First-principles data

Within r²SCAN, the Σ3 (110) twist grain boundary in bcc W (remark: this method missed its lab check) is found to have a grain boundary energy of 0.885 J m⁻² and an interface excess volume per area of 0.08 Å.
Within PBE0-D3(BJ)//ωB97X-D3(BJ), the gas-phase dissociative electron attachment e⁻ + POF2 → PF2⁻ + O (remark: not checked against measurements) is found to have a thermodynamic threshold (T = 0 K) of 4.42 eV.
the decomposition of surface-bound Nb(CO)2 to surface-bound Nb(CO) and CO on silicon-terminated NbSi2(10-12) was studied in rev-vdW-DF2 (remark: this method puts whole depositions too far uphill; the surface itself rearranges), where its reaction energy at infinite separation of the adsorbed species equals -0.14 eV.
near-interface oxygen vacancy in a-HfO2/a-InGaZnO4 (at a depth of 1.8 Å in amorphous HfO2 from interface 1, 3-fold coordinated by Hf, EF = E_VBM of a-InGaZnO4, relative to molecular O2) was studied in HISS (remark: one site in one model; a charge may be bound only by the small cell; not checked against measurements), where its formation energy of the defect with charge q = 0 equals 6.43 eV.
One H2 molecule in porous OSG low-k dielectric (SiCOH) with Si:CH3 = 3:2 (represented by Si27C18O45H54) (at one supercell's bottleneck, with a closest H–H contact of 2.32 Å and its centre 1.94 Å from the nearest atom of the empty host) was studied in PBE0-D3(BJ) on r²SCAN+rVV10 geometries (remark: not checked against measurements; the glass is a bond-switching model; one of the path's saddles is unconfirmed, so the barrier may be too low), where its Ea for permeation (highest transition state on the easiest route through the glass vs. the free gas) equals -0.02 eV and its diffusion barrier (highest point on the lowest-barrier path through the glass, relative to the lowest-energy site) equals 0.08 eV.
N at the O position (NO) in baddeleyite-type hafnium dioxide (3-fold O site, q = -1, 1e20 cm⁻³ defects, no phonon-carrier scattering, isotropic average) was studied in HSE06 (partly with r²SCAN force constants) + T-matrix and Boltzmann transport (remark: the same calculation in r2SCAN missed its lab check on dopants that give free carriers; the defect's scattering is probably a little low; the host's anharmonic force constants fit less well than usual), where its lattice thermal conductivity at 300 K with defect scattering from force-constant changes only equals 12.7 W/m-K.
Within one-shot HSE06 on r²SCAN+rVV10 orbitals and geometries, a free-standing (0001) film of 6 cation layers cut from wurtzite (P63mc) ZnO (2×2 cell, with 2 × (NH2⁻ added on the positive face and H⁺ added on the negative face) per 36 Å² cell) (remark: not checked against measurements; sensitive to the arrangement of H; the k-mesh can miss a band edge) is found to have an ionization energy (IE) of the surface toward which the polarization points of 5.68 eV, an IE of the P⁻ face of 5.88 eV, a χ (P⁺ surface) of 2.94 eV, an electron affinity (negative polarization face) of 3.14 eV and a calculated Eg (counting any surface states) of 2.7 eV.
Within r²SCAN+rVV10//rev-vdW-DF2, loss of one H atom from adsorbed CH3CHCHC to the surface, forming CH2CHCHC* and H*, on Si-terminated CoSi2(111) (remark: the same calculation in rev-vdW-DF2 missed its lab check) is found to have an activation energy from the adsorbed reactant of 1.27 eV.